formula; case; method; remark; binding energy of occupied level 7 (counted from the highest, with levels of like energy grouped) [eV]
gaseous HfOF; name: fluorooxohafnium; G0W0@ωB97X-D3(BJ)//ωB97X-D3(BJ); not checked against measurements; 35.2